LDA gives Ga₄AlN₂As₃ in R3m (at 10 GPa) a DOS within ~0.2 eV of E_F of 0.075 states/eV per atom.
MN15-L predicts that Ti₂Mn₄Al₃ in P3̄m1 (remark: doubtful) has a magnetic moment per atom of 0.96 μ_B/atom.
LDA gives MgZnSSe in Pm (+0.8% biaxial strain in the (001) plane) an atomic volume of 21.9 Å^3/atom.
HSE gives ZrNbC in P-3m1 (at 10 GPa) a calculated electronic band gap of 0.00 eV.
When unstrained SiC (α, P63mc) is measured, the refractive index is 2.68. r²SCAN predicts that 8H-SiC in P6₃mc (+1.8% shear strain between [11-20] and [1-100]) has a strong-absorption onset (α = 10 μm⁻¹) of 5.067 eV, a reflectivity R(λ = 589 nm) of 20.39 %, an index of refraction at 589 nm of 2.647, an extinction coefficient at 589 nm of 0.000, an index of refraction at 193 nm of 3.981 and an extinction coefficient at 193 nm of 1.097.
MVS predicts that bcc In has a DOS within ~0.2 eV of E_F of 0.449 states/eV per atom and a ⟨v_F⟩ of 16.41 10⁵ m/s.
r²SCAN predicts that In₃Ga₄P₃Sb₄ in R3m (at 6 GPa) has an atomic volume of 25.3 Å^3/atom.
r2SCAN+rVV10 gives Mn2Ga2S5 in P-3m1 (spins ferromagnetic) a formation energy from the elements of -0.99 eV atom⁻¹.
GGA-PBEsol predicts that Ge₃Si₄ in R3̄m has an atomic volume of 17.8 Å^3/atom.
MACE-MPA-0 (machine-learned potential) gives Na₂ThSb₂ in P3̄m1 a frequency of the lowest Γ-point optical mode (negative values denote imaginary frequencies) of 86.14 cm⁻¹.
r2SCAN+rVV10 gives Ti₄SeTe₇ in Pm a mean distance between the titanium site and the 6 closest atoms of 2.766 angstrom.
GGA-PBEsol gives Y4As3Bi in Cmmm a DOS within ~0.2 eV of E_F of 0.128 states/eV per atom.